Simulation summary

* LaRhPdGe2 (P4/nmm): r²SCAN volume 19 Å³ per atom
* Cu4 K1 S3 (P4/mmm), (001) facet: r²SCAN surface energy 0.4 J/m²
* spinel HgAl2S4: r²SCAN bulk modulus 88 GPa
* LiMgAs (P4/nmm): HSE calculated band gap 1.9 eV
* Fe13 Ga3 (Pm-3m), (100) facet: r²SCAN surface energy 2.0 J/m²
* O11 Sr4 V4 (Pm): HSE net magnetic moment 0.0 μB per atom
* B4 Co2 La2 Rh3 (Fmmm): r²SCAN density 8.50 g/cm³, energy above competing phases 11 meV/atom, cohesive energy 5.91 eV/atom, states at Fermi level 0.37 per eV per atom
* B2 Fe6 Ge1 (Immm): r²SCAN volume 10 Å³ per atom
* Hg1 Ti1 (P4/mmm): r²SCAN formation energy -0.1 eV per atom
* C6H3O4N2Cl (P21/c): diffusion Monte Carlo on cohesion (with LDA's fixed nodes) cohesive energy by diffusion Monte Carlo 4.67 eV per atom
* Al5 Ba3 (P63/mmc): r²SCAN volume 29 Å³ per atom
* Ba3 P6 Si4 (P21/m): r²SCAN net magnetic moment 0.0 μB per atom
* B1 N1 (P63/mmc): r²SCAN bulk modulus 130 GPa [lab value: bulk modulus 36.5 GPa (hexagonal (graphite-like), 300 K)]
* ordered Sr0.5Ca0.5F2 (I41/amd): diffusion Monte Carlo on cohesion (with LDA's fixed nodes, against r2SCAN) correction by diffusion Monte Carlo to the cohesive energy -0.08 eV per atom
* B1 Ir6 Mg2 (Fm-3m): r²SCAN net magnetic moment 0.0 μB per atom
* Ga1 Ni1 Sr2 (R3m): r2SCAN+rVV10 volume 31 Å³ per atom